Compound & Symmetry & System & Method & Remark & Result \\
\hline
YHfN2 & R-3m & (11-20) surface, 4.9 Å film & HSE06 & doubtful: it includes the strain energy of another functional's geometry & surface energy per unit area 2.83 J m-2 \\
Hf3Si3N8 & C2 & neutral nitrogen vacancy (site 3 of 4), periodic cell with 28 atoms & mBJ & - & total spin moment ms of the cell 1 μ_B; highest spin moment of any atom 0.343 μ_B \\
lanthanum yttrium oxide & P6/mmm & (10-11) facet, t_film = 16.2 Å & SevenNet-0 (machine-learned potential) & - & surface energy per unit area 0.57 J m-2 \\
Hf2Nb3C2N3 & C2/m & (100) surface, 9.2 Å film & r2SCAN+SOC & - & work function φ 4.48 eV \\
Y2RhSi3 & P63/mmc & zirconium-for-yttrium substitution (next to 12 Si), 1/8 substitution & PBEsol & - & substitutional energy 0.41 eV \\
Tl2Cu2ZrS4 & C2/m & neutral sulfur antisite on the copper site, periodic cell with 27 atoms & PBEsol & doubtful & total spin moment ms of the cell 0.378 μ_B; highest spin moment of any atom 0.034 μ_B \\
strontium nickelate & Pm-3m & magnesium-for-nickel substitution, 1/8 substitution & r2SCAN & doubtful & substitutional energy -2.80 eV \\
BiSbSeTe2 & R3m & nanosheet, 1 layer thick & rev-vdW-DF2 & doubtful & E_vac − E_VBM 5.76 eV \\
ScNiAlO4 & Imma & neutral O vacancy (4-fold site), 28-atom cell, from the pure elements & HSE06 & not the ground state; doubtful: it includes the strain energy of another functional's geometry & defect formation energy 6.32 eV \\
SrIn5 & Cmmm & (100) facet, t_film = 4.7 Å & HISS & - & calculated band gap Eg 0.00 eV \\
MgHf5Ir6 & C2/m & ruthenium-for-iridium substitution (next to 6 Hf, 4 Ir and 2 Mg), 1/12 substitution & SCAN+rVV10 & - & DOS near EF (about ±0.4 eV) 0.456 states/eV per atom \\
Mo2SSe2Te & - & neutral selenium vacancy (site 1 of 2) in a sheet, 36-atom simulation cell, with respect to the elemental phases & PBEsol & - & defect formation energy 2.85 eV \\
PtIn2 & Fm-3m & (311) facet, t_film = 7.7 Å & r2SCAN & - & surface energy per unit area 1.17 J m-2 \\
URh2Ge2 & Cmme & arsenic-for-germanium substitution (5-fold site), 1/12 substitution & PET-OMat-S (machine-learned potential) & not the ground state & substitutional energy -0.20 eV \\
In3Sn3GaBi & Pmm2 & - & GAM & doubtful: it includes the strain energy of another functional's geometry & mixing energy relative to In6GaBi and Sn6GaBi in the P4/mmm structure 24.39 meV/atom \\
ordered MoAs0.5P0.5 & Pmc21 & - & WC & - & ΔEf -0.45 eV atom⁻¹ \\
YLuSc2O6 & R3 & neutral native yttrium interstitial, periodic cell with 40 atoms & OFR2 & - & calculated largest Eg near the Fermi energy 3.603 eV; calculated HOMO-LUMO energy gap ΔEHL 0.000 eV \\
Ti4In2C & I41/amd & (001) surface, 12.7 Å film & HSE12s & doubtful: it includes the strain energy of another functional's geometry & surface energy per unit area 1.21 J m-2 \\
MgCu6Zn6 & P6/mmm & - & HSE06 & - & DOS near EF (about ±0.4 eV) 0.226 states/eV per atom \\
Hf6PtP2 & P-62m & (10-10) facet, t_film = 12.7 Å & PBEsol & - & surface energy per unit area 1.84 J m-2 \\
Ru3Co4Rh & Pmm2 & - & MACE-MPA-0 (machine-learned potential) & - & isotropic aggregate VS 3.342 km s⁻¹; elastic-constant Debye temperature TD 477.9 K \\
TiFe4Zn & F-43m & neutral titanium antisite on the iron site, 24-atom simulation cell, with respect to the elemental phases & PBEsol & doubtful & defect formation energy 0.34 eV \\
In2B2As3Sb & Cm & (010) facet, t_film = 7.4 Å & MACE-MPA-0 (machine-learned potential) & - & surface energy per unit area 0.28 J m-2 \\
Fe2Ir & Cmcm & - & PET-OMat-S (machine-learned potential) & not the ground state & cell volume per atom 11.7 Å³/atom \\
YPt5As & P4/mmm & phosphorus-for-arsenic substitution, 1/4 substitution & AM05 & - & DOS near EF (about ±0.4 eV) 0.266 states/eV per atom \\
PoGa2Se4 & I4/m & (100) facet, t_film = 7.5 Å & LDA & doubtful: it includes the strain energy of another functional's geometry & surface energy per unit area 0.38 J m-2 \\
Cu2BiO4 & C2/c & lead-for-bismuth substitution, 1/4 substitution & r2SCAN & - & substitutional energy 0.73 eV \\
defect wurtzite HC2N3 & - & - & HSE06 & - & calculated band gap Eg 6.13 eV \\
CoV & P63/mmc & (10-10) facet, t_film = 4.1 Å & PBEsol & - & surface energy per unit area 3.16 J m-2 \\
La2O & P4/mmm & (110) facet, t_film = 10.2 Å & HSE06 & - & work function φ 2.42 eV \\
SnTe3 & P4/nmm & - & PBEsol+D3 & - & DOS near EF (about ±0.2 eV) 0.458 states/eV per atom \\
Y2IrRh & P4/mmm & neutral iridium antisite on the rhodium site, periodic cell with 32 atoms & PBEsol+DMFT & - & largest local d moment surviving at long times in the paramagnet 0.091 μ_B; maximum short-time (τ = 0) d-shell moment 1.183 μ_B \\